Calculated properties

r2SCAN + T-matrix and Boltzmann transport run on 4H-SiC, O_C, 4H phase, defect on the C h site, charge state +2, without free-carrier scattering, orientationally averaged (remark: this method missed its lab check on dopants that give free carriers; the defect's scattering is probably a little low) finished: defect concentration nd that lowers κL by 10% at room temperature = 6.8e+18 cm^-3, defect concentration nd that lowers κL by 50% at room temperature = 1.5e+20 cm^-3